1. amorphous HfO2 with 6.7 OH per nm², reaction [C6H6N]* + GaMe3 → Me* + [C6H6N]GaMe2 (GaMe3 = trimethylgallium) at a full inhibitor layer of aniline (bound by aniline + OH* → C6H6N* + H2O; 4.2 per nm²), less one molecule per cell,, 1.19 nm² cell: optB88-vdW//r²SCAN+rVV10 (remark: not checked against measurements; one patch of a glass that a learned potential made) reaction energy (from the separated reactants to the separated products) 1.04 eV
2. dehydrated surface of amorphous SiO2 bearing strained, exposed Si centers and 1.4 free OH groups per square nanometer, reaction [C2H6N]* + Ru(tmm)(CO)3 → [C2H6N]Ru(tmm)(CO)2* + CO (Ru(tmm)(CO)3 = tricarbonyl(trimethylenemethane)ruthenium) at a full inhibitor layer of (dimethylamino)trimethylsilane (bound by SiMe3(NMe2) → SiC3H9* + C2H6N*; 0.7 per nm²), surface cell area 1.45 nm²: optB88-vdW//r²SCAN+rVV10 (remark: not checked against measurements; one patch of a glass that a learned potential made; the slab has a lower form) reaction energy (from the separated reactants to the adsorbed products) 1.02 eV, reaction energy (from the separated reactants to the separated products) 1.25 eV
3. bare TiN(100), reaction 2 PC6H6O3* → PC6H6O2* + PC6H5O3* + HO* at a full inhibitor layer of phenylphosphonic acid (bound by PhPO3H2 → PC6H6O3* + ½ H2; 4.5 per nm²), 1.78 nm² cell: optB88-vdW//r²SCAN+rVV10 (remark: r2SCAN+rVV10 missed its lab check on layers' densities and losses; other bonds change too; the products may lie far above their lowest places) reaction energy (to the adsorbed products) 1.26 eV
4. Cu(111) (clean surface), reaction C6H5S* + H2 → PhSH + H* at a full inhibitor layer of benzenethiol (bound by PhSH → C6H5S* + ½ H2; 5.4 per nm²), surface cell area 1.48 nm²: rev-vdW-DF2//r²SCAN+rVV10 (remark: r2SCAN+rVV10 missed its lab check on layers' densities and losses) reaction energy (from the separated reactants to the adsorbed products) 0.37 eV, reaction energy (from the separated reactants to the separated products) 1.07 eV, reaction energy (from the separated reactants to the separated products, with the surface annealed) 0.59 eV, desorption energy of the gaseous product 0.70 eV
5. Ru(0001) (clean surface), reaction [C6H5N]H* + NiCp2 → [C6H5N]Ni(C5H5)* + CpH (NiCp2 = bis(cyclopentadienyl)nickel) at a full inhibitor layer of aniline (bound by aniline → C6H6N* + ½ H2; 1.9 per nm²), less one molecule per cell,, surface cell area 1.57 nm²: r²SCAN+rVV10 (remark: not checked against measurements; a spectator ligand has slipped on or left its metal) reaction energy (from the separated reactants to the adsorbed products) -1.30 eV
6. W(110) (clean surface), reaction Mo(CO)6 → Mo(CO)6* (between the inhibitors) at a full inhibitor layer of (dimethylamino)dimethyl(octyl)silane (bound by SiMe2(nOct)(NMe2) → SiC11H26N* + CH3*; 1.3 per nm²), surface cell area 1.48 nm²: r²SCAN+rVV10 (remark: not checked against measurements; the inhibitors move aside, over an unknown barrier) reaction energy (from the separated reactants to the adsorbed products) -3.78 eV
7. Mo(110) (clean surface), reaction C6H5S* + H2 → PhSH + H* at a full inhibitor layer of benzenethiol (bound by PhSH → C6H5S* + ½ H2; 2.0 per nm²), surface cell area 1.54 nm²: optB88-vdW//r²SCAN+rVV10 (remark: r2SCAN+rVV10 missed its lab check on layers' densities and losses) reaction energy (from the separated reactants to the separated products) 3.53 eV